DFT results

indium atom replacing sulfur in a free-standing 1T-SnS2 monolayer by rev-vdW-DF2 (remark: a further charge may be stable) → q at EF = E_VBM + Eg/2 1 e
niobium interstitial embedded in the layer of an unsupported 2H-MoS2 monolayer by dielectric-dependent range-separated hybrid r2SCAN → q at EF = E_VBM + Eg/2 0.00 e, q_max (stable charge states) 1 e, lower limit of the stable charge-state range -1 e
isolated In adatom on an unsupported 1T-ZrSe2 monolayer by rev-vdW-DF2 → q at EF = E_VBM + Eg/2 1 e
OH on Se's site in free-standing monolayer GeSe (puckered) by rev-vdW-DF2 → q at EF = E_VBM + Eg/2 -1 e
NH3_Se defect in free-standing single-layer 2H-WSe2 by rev-vdW-DF2 → q at EF = E_VBM + Eg/2 0.00 e
Pt substituting for Se in free-standing monolayer InSe by r2SCAN+rVV10 → q at EF = E_VBM + Eg/2 0.00 e
iron atom replacing zirconium in a free-standing 1T-ZrS2 monolayer by dielectric-dependent range-separated hybrid r2SCAN → q at EF = E_VBM + Eg/2 -1 e, q_max (stable charge states) 1 e, lower limit of the stable charge-state range -2 e
Fe on Hf's site in free-standing monolayer 1T-HfSe2 by HSE → q at EF = E_VBM + Eg/2 -1 e, q_max (stable charge states) 0.00 e, lower limit of the stable charge-state range -2 e
isolated Si adatom on an unsupported 1T-PtSe2 monolayer by r2SCAN+rVV10 → q at EF = E_VBM + Eg/2 0.00 e
Bi on B's site beside a vacancy of N in free-standing monolayer h-BN by dielectric-dependent range-separated hybrid r2SCAN → q at EF = E_VBM + Eg/2 0.00 e, q_max (stable charge states) 1 e, lower limit of the stable charge-state range -1 e
adjacent Nb-on-W and F-on-S substitution pair in suspended monolayer 2H-WS2 by r2SCAN+rVV10 → q at EF = E_VBM + Eg/2 0.00 e
an adatom of K on free-standing monolayer GaSe by rev-vdW-DF2 → q at EF = E_VBM + Eg/2 1 e
an adatom of Ni on the Se face on free-standing monolayer WSSe (Janus 2H) by HSE → q at EF = E_VBM + Eg/2 0.00 e, q_max (stable charge states) 1 e, lower limit of the stable charge-state range 0.00 e
isolated Cr adatom on an unsupported 1T-HfS2 monolayer by dielectric-dependent range-separated hybrid r2SCAN (remark: a charge is only barely stable) → q at EF = E_VBM + Eg/2 1 e, q_max (stable charge states) 2 e, lower limit of the stable charge-state range -2 e
Al_ads on free-standing monolayer puckered GeS by HSE → q at EF = E_VBM + Eg/2 1 e, q_max (stable charge states) 1 e, lower limit of the stable charge-state range -1 e